DFT results

We ran DFT (PBEsol) on a Pb atom occupying a Mg lattice site (Pb(Mg)) in SnTi2Mg [P4/mmm] (doped with 12.5% lead) and found that its electronic density of states near the Fermi level (within about 0.4 eV) is 0.976 states/eV per atom.